Computed values

amorphous gallium zinc oxide with an atomic Ga:Zn ratio of 1:2, O atom (bonded to 1 Ga and 2 Zn; 2.14 Å from the defect) at an O vacancy with one H 4.0 Å away (charge -1; as H on metal; the missing O was bonded to 1 Ga and 2 Zn; the metals nearest to the vacant site are Zn at 1.4 Å, Zn at 1.7 Å, Ga at 2.1 Å, Ga at 3.1 Å and Zn at 3.2 Å) by r2SCAN (remark: such values missed their lab check; a learned potential made the glass; metals trap two of the electrons, and in HSE06 such forms are almost never as stable as charge +1) => ¹⁷O quadrupolar coupling constant C_Q 5.27 MHz, asymmetry parameter η of the electric field gradient tensor 0.03
amorphous In-Ga-Zn-O (In:Ga:Zn = 4:1:1), O atom (bonded to 3 In and 1 Ga at 1.96 to 2.44 Å), undefected host, quenched structure no. 6 by r2SCAN (remark: such values missed their lab check; a learned potential made the glass) => ¹⁷O quadrupolar coupling constant C_Q 3.44 MHz, asymmetry parameter η of the electric field gradient tensor 0.35
amorphous gallium zinc oxide with an atomic Ga:Zn ratio of 2:1, O atom (bonded to 2 Ga and 2 Zn at 1.88 to 2.13 Å) (the higher in coupling of 2 such), undefected host, quenched structure no. 3 by r2SCAN (remark: such values missed their lab check; a learned potential made the glass) => ¹⁷O quadrupolar coupling constant C_Q 2.91 MHz, asymmetry parameter η of the electric field gradient tensor 0.57
amorphous In-Zn oxide (In:Zn = 1:2), O atom (bonded to 1 In and 3 Zn; 2.68 Å from the defect) at an O vacancy (charge +2; the missing O was bonded to 4 Zn; nearest metals Zn at 2.0 Å, Zn at 2.4 Å, Zn at 2.8 Å, Zn at 2.8 Å and Zn at 3.1 Å) by LAK on r2SCAN geometries (remark: such values missed their lab check; a learned potential made the glass; includes a lasting rearrangement of the glass) => ¹⁷O quadrupolar coupling constant C_Q 1.84 MHz
amorphous In-Ga-Zn-O (In:Ga:Zn = 1:3:6), O atom (bonded to 1 In, 1 Ga and 2 Zn; 3.52 Å from the defect) (the lower in coupling of 2 such) at interstitial H (charge +1; as a hydroxyl; nearest metals Ga at 2.4 Å, Ga at 2.5 Å, Zn at 2.8 Å, In at 3.4 Å and Zn at 3.5 Å) by LAK on r2SCAN geometries (remark: such values missed their lab check; a learned potential made the glass) => ¹⁷O quadrupolar coupling constant C_Q -4.11 MHz
amorphous In-Ga-Zn-O (In:Ga:Zn = 1:2:1), O atom (bonded to 1 In, 1 Ga and 1 Zn; 3.25 Å from the defect) at interstitial H (charge -1; as a hydroxyl; nearest metals Ga at 2.3 Å, Ga at 2.4 Å, In at 2.5 Å, Ga at 2.6 Å and In at 2.9 Å) by r2SCAN (remark: such values missed their lab check; a learned potential made the glass; metals trap two of the electrons, and in HSE06 such forms are almost never as stable as charge +1; includes a lasting rearrangement of the glass; the sign means little, as η is near 1) => ¹⁷O quadrupolar coupling constant C_Q -4.50 MHz, asymmetry parameter η of the electric field gradient tensor 0.94
amorphous indium gallium oxide with an atomic In:Ga ratio of 1:5, O atom (bonded to 3 Ga; 2.69 Å from the defect) at an O vacancy holding one H (charge -1; as H on metal; the missing O was bonded to 1 In and 2 Ga; nearest metals Ga at 1.4 Å, Ga at 1.6 Å, In at 2.4 Å, Ga at 2.9 Å and Ga at 3.4 Å) by r2SCAN (remark: such values missed their lab check; a learned potential made the glass; metals trap two of the electrons, and in HSE06 such forms are almost never as stable as charge +1) => ¹⁷O quadrupolar coupling constant C_Q 5.70 MHz, asymmetry parameter η of the electric field gradient tensor 0.63
amorphous indium gallium oxide with an atomic In:Ga ratio of 2:1, O atom (bonded to 4 In at 2.16 to 2.30 Å), undefected host, quenched structure no. 3 by r2SCAN (remark: such values missed their lab check; a learned potential made the glass) => ¹⁷O quadrupolar coupling constant C_Q -1.96 MHz, asymmetry parameter η of the electric field gradient tensor 0.89
amorphous gallium zinc oxide with an atomic Ga:Zn ratio of 5:1, O atom (bonded to 3 Ga at 1.85 to 1.91 Å), undefected host, quenched structure no. 8 by HSE06 on r2SCAN geometries (remark: such values missed their lab check; a learned potential made the glass) => ¹⁷O quadrupolar coupling constant C_Q 6.53 MHz
amorphous gallium zinc oxide with an atomic Ga:Zn ratio of 1:1, O atom (bonded to 1 Ga and 2 Zn at 1.81 to 1.98 Å) (the lower in coupling of 2 such), undefected host, quenched structure no. 5 by r2SCAN (remark: such values missed their lab check; a learned potential made the glass) => ¹⁷O quadrupolar coupling constant C_Q 4.70 MHz, asymmetry parameter η of the electric field gradient tensor 0.69
amorphous In-Ga-Zn-O (In:Ga:Zn = 2:1:3), O atom (of a hydroxyl; neighbours Ga at 2.02 Å (which has 6 O), Zn at 2.08 Å (4 O); H at 0.987 Å; 0.99 Å from the defect) at interstitial H (charge +1; as a hydroxyl; nearest metals Zn at 2.3 Å, Ga at 2.5 Å, Ga at 2.6 Å, In at 2.6 Å and In at 2.9 Å) by LAK on r2SCAN geometries (remark: such values missed their lab check; a learned potential made the glass) => ¹⁷O quadrupolar coupling constant C_Q -5.22 MHz, asymmetry parameter η of the electric field gradient tensor 0.48
amorphous indium zinc oxide with an atomic In:Zn ratio of 1:5, O atom (bonded to 3 Zn; 3.07 Å from the defect) at interstitial H (charge +1; as a hydroxyl; nearest metals Zn at 2.4 Å, Zn at 2.4 Å, Zn at 2.5 Å, In at 2.7 Å and Zn at 2.7 Å) by r2SCAN (remark: such values missed their lab check; a learned potential made the glass) => ¹⁷O quadrupolar coupling constant C_Q 2.72 MHz, asymmetry parameter η of the electric field gradient tensor 0.49